First-principles data

orthorhombic YPd3Au2 [No. 65] by DFT-r2SCAN → calculated band gap E_g 0.00 eV
trigonal MgCa2F6 [No. 162], -3% [0001] uniaxial strain by DFT-PBEsol → calculated band gap E_g 6.70 eV
scheelite-type SrWO4 by r2SCAN+rVV10 → calculated band gap E_g 4.94 eV
zinc-blende ZnSe [F-43m] by DFT-PBEsol → calculated band gap E_g 1.23 eV; vs experiment: band gap = 2.7 eV (zincblende, 298 K)
tetragonal Ag2ScGaSe4 [No. 82] by WC → calculated band gap E_g 1.30 eV
orthorhombic TaVGa [No. 74], +0.5% biaxial strain parallel to (100) by DFT-HSE06 → calculated band gap E_g 0.00 eV
Ga2S2Se [I41md] by DFT (LDA) → calculated band gap E_g 2.23 eV
monoclinic ordered Cd0.6Zn0.4Se0.6S0.2Te0.2 [No. 8] by DFT-r2SCAN → calculated band gap E_g 0.88 eV
triclinic NBrCl [No. 2], +1.6% biaxial strain parallel to (100) by DFT (LDA) → calculated band gap E_g 1.79 eV
cubic ZrRu3C [No. 221] by DFT-r2SCAN → calculated band gap E_g 0.00 eV
Cu2MgGeS2Te2 [Fmm2] by GW (G0W0@HSE06) → calculated band gap E_g 1.18 eV
monoclinic Sb4O2S2TeSe [No. 8], [010] axis strained by +2%, remaining dimensions unchanged by DD-RSH-CAM → calculated band gap E_g 1.46 eV
B19 TiPt [Pmma], +4.5% uniaxial strain along [001] by DFT-HSE06 → calculated band gap E_g 0.00 eV
orthorhombic KY2F7 [No. 65] by DFT-HSE06 → calculated band gap E_g 8.65 eV
monoclinic ordered SnS1.5Te0.5 [No. 12] by rVV10 → calculated band gap E_g 0.00 eV
tetragonal LaSi2Al2 [No. 139], with the lattice vectors of LaGa2Al2 by DFT-HSE06 → calculated band gap E_g 0.00 eV